Calculated properties

* Al<sub>3</sub>Os<sub>2</sub> (I4/mmm): r2SCAN meta-GGA DOS_bulk(E<sub>F</sub>) 0.296 states/(eV atom)